First-principles data

Q: What does HSE12s give for a W dopant on a Hf site in tetragonal Hf₂Si (dihafnium silicide) in I4/mcm, tetragonal (1 of 16 replaced)?
A: The density of states within about 0.4 eV of the Fermi level is 0.323 states/eV per atom.

Q: What does r2SCAN give for a Pb dopant on a Sn site (next to 4 Ge) in monoclinic Sn₂Ge₃ in C2/c, monoclinic (1 of 12 replaced)?
A: The density of states within about 0.4 eV of the Fermi level is 0.085 states/eV per atom.

Q: What does HSE12s give for a Mn dopant on a Ti site in cubic Ti₃Zn₃N in Fd3̄m, cubic (1 of 12 replaced)?
A: The density of states within about 0.4 eV of the Fermi level is 0.355 states/eV per atom, the spin polarisation near the Fermi level is 3.73 %, the net spin moment of the cell is 2.999 μB and the largest spin moment on one atom is 4.203 μB.

Task: estimate the rev-vdW-DF2 result for an Al dopant on a Ti site in monoclinic HfTiS₂Se₂ in P2/m, monoclinic (1 of 4 replaced).
Answer: density of states within about 0.4 eV of the Fermi level 0.221 states/eV per atom